Simulation summary

Q: What does r2SCAN meta-GGA give for Re substituting for Mo at the Σ9 (114)[1-10] symmetric tilt grain boundary in bcc Mo (one Re atom per 0.21 nm² of boundary, pulled along its normal at 0 K with the lateral lattice held, 36-site bicrystal 4.5 Å across at its narrowest with boundaries 14 Å apart)?
A: The mean lateral stress (at the highest normal stress, tension positive) is 17.2 GPa and the shear stress on the boundary plane (at the highest normal stress) is 0.0 GPa.